DFT results

- a free-standing (010) film of 6 cation layers cut from polar orthorhombic (Pca21) Hf0.5Zr0.5O2, polar axis c, Hf and Zr in alternate planes, with 2 × (O added as a peroxide) on each face per 27 Å² cell: r2SCAN+rVV10 (remark: not checked against measurements) diagonal component of the surface stress tensor along the 5.06 Å cell edge (tension positive) 2.88 N/m, surface stress in the in-plane direction orthogonal to the 5.06 Å edge of the surface cell (positive values tensile) 4.21 N/m, absolute value of the shear surface stress τ$_{xy}$ with x parallel to the 5.06 Å lattice vector 0.83 N/m